crystal & system & theory & remark & relative change in ideal tensile strength, (σ$_{max}$ − σ$_{max}$(clean GB))/σ$_{max}$(clean GB) [%] \\
\hline
fcc Cu Σ5(310)[001] symmetric tilt grain boundary with substitutional P & one P atom per 0.20 nm² of boundary, pulled along its normal at 0 K with the lateral lattice held, 40-site bicrystal 3.6 Å across at its narrowest with boundaries 12 Å apart & DFT (r2SCAN) & not checked against measurements & -30.2 \\